First-principles data

According to ωB97M-V//r2SCAN+rVV10, WCl5 adsorbed on an α-cristobalite SiO2(101) slab carrying 4.9 F per nm² (coverage 0.61 per nm², intact) (remark: not checked against measurements) has an adsorption energy (negative if bound) of -0.51 eV.
At the r2SCAN+rVV10//rev-vdW-DF2 level, the reaction Cu(dmap)2* → Cu(CH3N(CH3)CH2CH(CH2)O)(dmap)* + H* on Al-terminated θ-CuAl2(001) precovered with 2.7 CH3CH(CH2)CH3 per nm² (1.83 nm² cell, dmap: 1-dimethylamino-2-propoxide) (remark: the same calculation in rev-vdW-DF2 missed its lab check on clean surfaces' barriers; the surface itself rearranges; the layer rearranges into a higher form than its reference, and a lower one may exist; the search may have missed a lower arrangement of the layer; any barrier to entering the layer is left out) shows an energy of the transition state relative to the gas-phase reactant of -2.66 eV.
According to DD-RSH-CAM, the As_i defect in PZO (Pbam) (remark: this charge state isn't settled) has a distance from the As atom to its nearest neighbour, O (charge +5) of 1.76 Å, a distance from the As atom to its nearest neighbour, O (charge +3) of 1.74 Å, a distance from the As atom to its nearest neighbour, O (charge +2) of 1.78 Å, a distance from the As atom to its nearest neighbour, O (charge +1) of 1.83 Å, a distance from the As atom to its nearest neighbour, O (charge -1) of 2.10 Å and a distance from the As atom to its nearest neighbour, Pb (charge -3) of 2.71 Å.
According to r2SCAN+rVV10, the reaction HI(g) → I(surface) + 1/2 H2(g) on initially clean InP(110) after adsorption of 5.4 I atoms per nm² (1.47 nm² cell) (remark: this method missed its lab check on metals; a rebuilt layer, which a real surface needn't reach) has a mean reaction energy (from zero up to this coverage) of -1.35 eV.